Calculated properties

r2SCAN+D3(BJ) predicts that In3GaSe4 (P3m1) (-1.6% axial strain in the [11-20] direction) has an electron effective mass m* of 0.13 m₀.

hybrid DFT (HSE06) predicts that NiPtCuAl3 (Pmm2) (under 5 GPa pressure) has an electronic density of states near the Fermi level (within about 0.2 eV) of 0.268 states/eV per atom.

HSEsol gives Rh7Ag (Fm-3m) (+1.2% biaxial strain in the (001) plane) an electronic density of states near the Fermi level (within about 0.2 eV) of 0.879 states/eV per atom, a strain energy per atom of 4.198 meV/atom and an average in-plane normal stress (+ tensile, − compressive) of 4.152 GPa.

MACE-MPA-0 (machine-learned potential) gives SnGe2SiS8 (P-4) a C44 of 21.18 GPa, a VRH Poisson's ratio of 0.233, a vL (polycrystal) of 3.710 km/s, a polycrystalline shear wave velocity of 2.189 km/s and an elastic Debye temperature θD of 244.6 K.

PBEsol+U predicts that CaMnO3 (Cmcm) has an electron effective mass m* of 1.37 m₀.

BEEF-vdW predicts that NbSnPtS6 (R3) has an electronic density of states near the Fermi level (within about 0.2 eV) of 0.421 states/eV per atom.

r2SCAN+rVV10 gives Al3B3N4As2 (P3m1) (-1% biaxial strain parallel to (0001)) an electronic density of states near the Fermi level (within about 0.4 eV) of 0.093 states/eV per atom, a strain energy per atom of 2.827 meV/atom and an average in-plane normal stress (+ tensile, − compressive) of -3.809 GPa.

PET-OMat-S+D3(BJ) (machine-learned potential) gives Al4Ge4Te3S (Pm) a lowest optical phonon frequency at Γ (imaginary shown as negative) of 39.88 cm⁻¹.

DFT (r2SCAN) gives CrCo2Ge (P4/mmm) an electronic density of states near the Fermi level (within about 0.2 eV) of 0.407 states/eV per atom, a mean carrier speed at the Fermi energy of 3.032 10⁵ m/s, a spin polarisation near the Fermi level of 82.13 % and a highest spin moment of any atom of 2.309 μB.

rev-vdW-DF2 gives PbSrAsBr (R3m) (with the lattice vectors of PbSrPBr) a calculated minimum direct band gap of 1.368 eV.

r2SCAN+D3(BJ) gives C20Br14N4 (P-1) (under 3 GPa pressure) an electron effective mass m* of 1.50 m₀.

r2SCAN+D3(BJ) predicts that Ga5Al3Te3Se5 (P3m1) (applied [11-20]–[1-100] shear of +2.4%) has an electron effective mass m* of 0.51 m₀.

DFT (r2SCAN) gives CoPdSi (P6_3/mmc) an enthalpy of formation of -0.29 eV per atom.

DFT-PBEsol gives CrPt9Ag2 (P4/mmm) (remark: doubtful) an electronic density of states near the Fermi level (within about 0.4 eV) of 1.045 states/eV per atom and a highest spin moment of any atom of 2.370 μB.

GAM predicts that PtRuCu2Al6 (P3m1) has a calculated bandgap of 0.00 eV.

hybrid DFT (HSE06) gives LaMnNP (P4/nmm) an electronic density of states near the Fermi level (within about 0.2 eV) of 0.076 states/eV per atom, a spin polarisation near the Fermi level of 49.09 % and a highest spin moment of any atom of 2.097 μB.

SevenNet-0 (machine-learned potential) gives CdSc2HfO6 (P-6m2) a Voigt–Reuss–Hill shear modulus of 20.77 GPa, a polycrystalline Young's modulus (Hill) of 59.04 GPa, a C11 of 216.5 GPa, a C12 of 202.7 GPa, a C13 of 84.47 GPa and a C33 of 111.9 GPa.

DFT (r2SCAN) gives Ag2CuIn2 (I4mm) an enthalpy of formation of 0.07 eV per atom.

SOGGA predicts that BaPb4S5 (Immm) has an electron effective mass m* of 0.30 m₀.

DFT-PBEsol gives Hg8Ag (I4/mmm) a calculated bandgap of 0.00 eV.

r2SCAN+D3(BJ) predicts that Zn3InAlSe6 (R3) (+1.5% biaxial strain parallel to (0001)) has a calculated bandgap of 1.74 eV.

MS1 gives Hf3VO8 (Pm) a highest spin moment of any atom of 0.989 μB.

DFT-PBEsol gives MgFePd6 (P4/mmm) (-2% biaxial strain parallel to (001)) an out-of-plane strain ε⊥ for the (001) orientation of 2.702 %.

DFT (LDA) predicts that Cs2PdH6 (Fm-3m) (with the lattice vectors of Rb2PdH6) has a VRH Poisson's ratio of 0.444, a vL (polycrystal) of 2.847 km/s, a polycrystalline shear wave velocity of 0.905 km/s and an elastic Debye temperature θD of 122.6 K.

rev-vdW-DF2 predicts that Ag2TiCl6 (R-3) has a directional harmonic mean hole mass ⟨1/mh*⟩⁻¹ of 1.795 m₀, a Voigt–Reuss–Hill shear modulus of 7.85 GPa, a polycrystalline Young's modulus (Hill) of 21.33 GPa, a C11 of 36.46 GPa and a C12 of 23.61 GPa.

DFT (r2SCAN) gives In3AlO (Pm-3m) (on the lattice of Sc3AlO) an electronic density of states near the Fermi level (within about 0.2 eV) of 0.385 states/eV per atom, a C11 of 219.8 GPa, a C12 of 134.2 GPa and a C44 of -11.47 GPa.

DFT (r2SCAN) gives Sc4Rh8Zn2AlGa (I4/mmm) a mean atomic volume of 14.8 Å3/atom.

DFT-PBEsol gives Mg3CrO6 (R3) a strong optical absorption onset E_onset at 10 μm⁻¹ of 1.072 eV, an index of refraction at 589 nm of 2.772 and an index of refraction at 193 nm of 1.273.

DFT (r2SCAN) predicts that BeAg2SiS4 (C2) (C2 configuration) has a mean atomic volume of 19.4 Å3/atom.

DFT (r2SCAN) gives La2MnFeO6 (R-3) a spectral reflectance at 589 nm of 27.22 %, an index of refraction at 589 nm of 2.044, an Im(ñ) at 589 nm of 1.403, an index of refraction at 193 nm of 2.254 and an Im(ñ) at 193 nm of 0.899.

DFT-PBEsol gives IrTi7 (I4/mmm) an electronic density of states near the Fermi level (within about 0.2 eV) of 1.707 states/eV per atom and an energy relative to the Fm-3m phase of -122.8 meV/atom.

r2SCAN+D3(BJ)-ATM gives Ti3Ir (Immm) an electronic density of states near the Fermi level (within about 0.2 eV) of 0.974 states/eV per atom, a mean carrier speed at the Fermi energy of 2.941 10⁵ m/s and an energy relative to the Pm-3n phase of -1.78 meV/atom.